1. Zr4C2SbAs (P-6m2), neutral O interstitial, 32-atom cell, from the pure elements: LAK (remark: doubtful: it includes the strain energy of another functional's geometry) energy of formation -1.89 eV
2. Sn<sub>3</sub>Ge<sub>5</sub> (Pmm2, #25): optB86b-vdW electronic density of states near the Fermi level (within about 0.4 eV) 0.097 states/eV per atom
3. D022 niobium trialuminide (I4/mmm, #139), cobalt at the niobium position, on 1 of 9 sublattice sites: r²SCAN substitution energy 2.07 eV
4. AgBrCl (P2<sub>1</sub>/m, #11), 2D form, 2 monolayers: r2SCAN+D4 energy of cleavage 0.21 J/m2
5. Au<sub>3</sub>Cu<sub>2</sub> (I4/mmm, #139): r²SCAN formation enthalpy -0.05 eV atom⁻¹
6. Hf5CuZn4 (P4/mmm), (101) surface, 9.5 Å film: HSE06 electronic density of states near the Fermi level (within about 0.2 eV) 0.655 states/eV per atom
7. YNiIn (10-10) surface (P-62m, #189), 19.1 Å thick film: HSE06 electronic density of states near the Fermi level (within about 0.2 eV) 0.547 states/eV per atom
8. chromium selenide bromide (Pmmn, #59), 2D form, 2 monolayers: HSE06 EA 5.55 eV
9. Ta<sub>10</sub>Ge<sub>7</sub> (P-31m, #162), tin at the germanium position (6-fold site), on 1 of 14 sublattice sites: r²SCAN electronic density of states near the Fermi level (within about 0.4 eV) 0.458 states/eV per atom
10. Hf<sub>5</sub>Fe<sub>4</sub>Cu (101) surface (P4/mmm, #123), 6.1 Å thick film: r²SCAN mean nearest-neighbour distance 2.532 Å, film thickness (nucleus to nucleus) 5.189 Å, smallest interatomic separation 2.428 Å
11. MgIrZn (Imma): HLE17 electronic density of states near the Fermi level (within about 0.4 eV) 0.475 states/eV per atom
12. HfTiMoNi (F-43m, #216): SOGGA electronic density of states near the Fermi level (within about 0.4 eV) 0.658 states/eV per atom
13. Zr2Sn3S5Se5 (Cm), sheet, 1 layer: LDA EA 6.17 eV
14. Pb<sub>7</sub>SnSe<sub>3</sub>Te<sub>5</sub> (P1, #1), neutral selenium antisite on the lead site (site 5 of 7), 32-atom supercell, elemental reference states: PET-OMat-S (machine-learned potential) energy of formation 1.73 eV
15. BaNiSi (P4/nmm, #129): rMS-RPBEl theoretical bandgap energy 0.00 eV
16. zincblende boron phosphide: HSE06 cell parameter a 4.519 Å, calculated density 3.008 g/cm3, mean nearest-neighbour distance 1.957 Å, average nearest-neighbor distance around P (CN = 4) 1.957 Å; vs observed: a = 4.54 Å (300 K), density = 2.97 g/cm³ (cubic)
17. Pd<sub>9</sub>Ag<sub>2</sub>Sn (P4/mmm, #123), neutral helium in an interstitial position, 24-atom supercell: r2SCAN+SOC electronic density of states near the Fermi level (within about 0.4 eV) 0.770 states/eV per atom
18. (010) AuTe2Cl surface (Cm, No. 8), 4.0 Å thick film: r²SCAN mean nearest-neighbour distance 2.517 Å, film thickness (nucleus to nucleus) 4.303 Å, smallest interatomic separation 2.319 Å
19. Zr<sub>3</sub>TiW<sub>2</sub>Si<sub>4</sub> (Amm2, #38): r²SCAN average nearest-neighbor distance around Zr (CN = 6) 2.735 Å
20. Ta7Se12 (C2/m): rVV10 (remark: without LO-TO splitting) highest Γ-point phonon frequency 260 cm⁻¹
21. cotunnite hafnium oxide, lutetium at the hafnium position, on 1 of 8 sublattice sites: PBEsol (remark: doubtful: two programs disagree under PBEsol) substitution energy 2.26 eV
22. MgVO3 (Cmcm), Sc substituting for V, 1 in 8: AM05 (remark: doubtful: it includes the strain energy of another functional's geometry) substitution energy -2.10 eV
23. Sc<sub>5</sub>Sb<sub>4</sub>S (001) surface (I4/mmm, #139), 14.2 Å thick film: r2SCAN+D3(BJ)-ATM+SOC (remark: doubtful: it includes the strain energy of another functional's geometry) surface formation energy 0.76 J/m2
24. Zr<sub>2</sub>S (P6<sub>3</sub>/mmc, #194), neutral krypton in an interstitial position, supercell of 24 atoms, under sulfur-rich conditions: HSE06 (remark: doubtful: it includes the strain energy of another functional's geometry) energy of formation 7.86 eV
25. InGaBP<sub>3</sub> (Imm2, #44), neutral indium antisite on the gallium site, 30-atom supercell: r²SCAN mean outward relaxation of the nearest neighbours around the defect 0.143 Å, maximum atomic displacement in the host lattice 0.192 Å
26. Rh<sub>3</sub>Sn<sub>4</sub>, (100)-oriented slab, ~12 Å thick, outermost Rh replaced by Co: PBEsol electronic density of states near the Fermi level (within about 0.2 eV) 0.723 states/eV per atom, spin polarization near the Fermi level -23.47 %, maximum local spin moment 0.843 μ_B
27. CdHgZn<sub>3</sub>Te<sub>5</sub> (R3m, #160), bromine at the tellurium position (site 1 of 5), on 1 of 20 sublattice sites: PBEsol theoretical energy of the lowest unoccupied state relative to the highest occupied state 0.000 eV
28. Ti3Ir2NiIn2Al (Amm2), (010) surface, 6.3 Å film: r²SCAN mean nearest-neighbour distance 2.545 Å, film thickness (nucleus to nucleus) 4.456 Å, smallest interatomic separation 2.370 Å
29. SrCaMo<sub>2</sub>O<sub>8</sub> (I-4m2, #119), tungsten at the molybdenum position (site 1 of 2), on 1 of 8 sublattice sites: HSE06 theoretical maximum gap around the Fermi energy 5.554 eV, theoretical energy of the lowest unoccupied state relative to the highest occupied state 5.554 eV
30. In<sub>6</sub>AlAs<sub>2</sub>Sb<sub>5</sub> (Cm, #8), neutral indium vacancy defect (site 5 of 6), 42-atom supercell: r2SCAN+D3(BJ) theoretical energy of the lowest unoccupied state relative to the highest occupied state 0.000 eV
31. V<sub>5</sub>Mo<sub>4</sub>Rh (P4/mmm, #123): MACE-MPA-0 (machine-learned potential) formation enthalpy -0.17 eV atom⁻¹
32. MgAcReO<sub>6</sub> (11-20) surface (P312, #149), 5.2 Å thick film: r²SCAN surface formation energy 0.81 J/m2